Calculated properties

Task: estimate the DFT (PBEsol) result for Ge<sub>2</sub>SiN<sub>4</sub> [P2<sub>1</sub>/m] (uniaxial strain ∥ [100]: +1%).
Answer: energy relative to the unstrained cell 0.723 meV/atom and uniaxial stress, positive in tension 2.266 GPa

Q: What does DFT-LDA give for Al<sub>3</sub>NPAs [P3m1] (-2.4% biaxial (0001) strain at constant perpendicular cell length)?
A: The energy relative to the unstrained cell is 13.48 meV/atom and the mean in-plane stress, positive in tension is -5.439 GPa.

Q: What does GFN1-xTB (tight binding) give for MgCdGa4O8 [F-43m] (+2% uniaxial strain along [110])?
A: The energy relative to the unstrained cell is 1.192 meV/atom and the uniaxial stress, positive in tension is 1.636 GPa.

Q: What does GFN1-xTB (tight binding) give for B20 CoSi [P213] (-1.5% biaxial strain in the (001) plane)?
A: The energy relative to the unstrained cell is 5.721 meV/atom and the mean in-plane stress, positive in tension is -5.532 GPa.

Task: estimate the GFN1-xTB (tight binding) result for SnGeSi [Imm2] ((100) biaxial strain, ε = -1.6%).
Answer: energy relative to the unstrained cell 4.488 meV/atom and mean in-plane stress, positive in tension -1.596 GPa

Q: What does PET-MAD-S 1.6 (machine-learned potential) give for TiTa2NbC4 [R3m] (-1% biaxial strain in the (0001) plane)?
A: The energy relative to the unstrained cell is 2.820 meV/atom and the mean in-plane stress, positive in tension is -4.211 GPa.

Q: What does GFN1-xTB (tight binding) give for rock-salt silver monochloride [Fm-3m] ((111) biaxial strain, ε = -2%)?
A: The energy relative to the unstrained cell is 0.766 meV/atom and the mean in-plane stress, positive in tension is -0.278 GPa.

Task: estimate the MACE-MPA-0 (machine-learned potential) result for LaLuO3 [P3m1] (+2.4% biaxial strain in the (0001) plane).
Answer: energy relative to the unstrained cell 11.85 meV/atom and mean in-plane stress, positive in tension 5.189 GPa

Task: estimate the SevenNet-0 (machine-learned potential) result for copper aluminum dioxide [I-42d] ((001) biaxial strain, ε = +1.6%).
Answer: energy relative to the unstrained cell 2.560 meV/atom and mean in-plane stress, positive in tension 2.222 GPa

Q: What does PET-OMAD-S (machine-learned potential) give for kesterite Cu2ZnSnSe4 [I-4] (-4.5% uniaxial strain along [001], other dimensions held)?
A: The energy relative to the unstrained cell is 12.10 meV/atom and the uniaxial stress, positive in tension is -3.882 GPa.

Task: estimate the DFT (PBEsol) result for Ge3Sn [P-3m1] (-1.6% biaxial strain in the (0001) plane).
Answer: energy relative to the unstrained cell 6.396 meV/atom and mean in-plane stress, positive in tension -2.420 GPa

Task: estimate the TPSS result for marcasite-type ruthenium diantimonide (+2% biaxial (001) strain at constant perpendicular cell length).
Answer: energy relative to the unstrained cell 17.31 meV/atom and mean in-plane stress, positive in tension 6.251 GPa

Q: What does PBEsol+D3 give for zinc-blende aluminium arsenide [F-43m] ((001) biaxial strain, ε = +1.5%)?
A: The energy relative to the unstrained cell is 3.255 meV/atom and the mean in-plane stress, positive in tension is 1.518 GPa.

Q: What does DFT (PBEsol) give for KNaGa<sub>2</sub>Te<sub>4</sub> [I422] (+2% strain along [110], no Poisson relaxation)?
A: The energy relative to the unstrained cell is 1.387 meV/atom and the uniaxial stress, positive in tension is 0.736 GPa.

Task: estimate the PBE+D3(BJ) result for GeSiO<sub>4</sub> [Cmmm] (uniaxial strain ∥ [001]: +1%).
Answer: energy relative to the unstrained cell 1.227 meV/atom and uniaxial stress, positive in tension 4.689 GPa

Task: estimate the DFT-LDA result for fluorite cadmium difluoride ((111) biaxial strain, ε = +0.8%).
Answer: energy relative to the unstrained cell 0.607 meV/atom and mean in-plane stress, positive in tension 0.946 GPa

Task: estimate the GFN1-xTB (tight binding) result for rock-salt TiN [Fm-3m] (+5.4% shear strain between [110] and [001]).
Answer: energy relative to the unstrained cell 8.802 meV/atom and shear stress 5.608 GPa

Q: What does SevenNet-l3i5 (machine-learned potential) give for Co<sub>3</sub>Pt<sub>2</sub>Ni<sub>3</sub> [P-4m2] ((001) biaxial strain, ε = +0.8%)?
A: The energy relative to the unstrained cell is 1.372 meV/atom and the mean in-plane stress, positive in tension is 2.209 GPa.

Q: What does SevenNet-l3i5 (machine-learned potential) give for FeCoNi<sub>2</sub> [Pmmm] ((001) biaxial strain, ε = -2%)?
A: The energy relative to the unstrained cell is 10.71 meV/atom and the mean in-plane stress, positive in tension is -7.904 GPa.

Q: What does PET-OMat-S+D3(BJ) (machine-learned potential) give for WS2 [P63/mmc] (+1% biaxial strain in the (0001) plane, other dimensions held)?
A: The energy relative to the unstrained cell is 3.004 meV/atom and the mean in-plane stress, positive in tension is 2.676 GPa.

Task: estimate the DFT (PBEsol) result for Hf<sub>3</sub>Nb<sub>5</sub>N<sub>8</sub> [Fmm2] ((001) biaxial strain, ε = -1.5%).
Answer: energy relative to the unstrained cell 10.31 meV/atom and mean in-plane stress, positive in tension -10.22 GPa

Task: estimate the PET-OMat-S (machine-learned potential) result for molybdenum mononitride [P6<sub>3</sub>/mmc] ((0001) biaxial strain, ε = +1.5%).
Answer: energy relative to the unstrained cell 9.422 meV/atom and mean in-plane stress, positive in tension 9.733 GPa

Q: What does DFT (PBE) give for MgCd3Zn4O8 [P3m1] (+2.25% biaxial strain in the (0001) plane)?
A: The energy relative to the unstrained cell is 6.192 meV/atom and the mean in-plane stress, positive in tension is 3.177 GPa.

Task: estimate the PET-MAD-S 1.6 (machine-learned potential) result for IrPt<sub>2</sub>Ni<sub>5</sub>Si<sub>8</sub> [Pm] ((001) biaxial strain, ε = -2.4%).
Answer: energy relative to the unstrained cell 16.44 meV/atom and mean in-plane stress, positive in tension -8.685 GPa